the gas-phase reaction CoCp2 + Si(OH)3(Si(OH)3) → Co(Si(OH)3)Cp + Si(OH)3(cyclo[CHCHCHCHCH]) (second reactant: a molecular model of an oxygen vacancy, which is an Si-Si bond; surface modeled: silica) was studied in ωB97X-D3(BJ) (remark: a ground state's spin is unsure), where its newly formed Co–Si bond distance in product 1 equals 2.36 Å, its Mayer bond order of the new Co-Si bond in the first product equals 0.95 and its charge on Co in the first product from Hirshfeld population analysis equals 0.26 e.